Calculated properties

free-standing monolayer MoS2 (2H) under 4% biaxial tension was studied in rev-vdW-DF2, where its computed VBM–CBM gap equals 0.90 eV.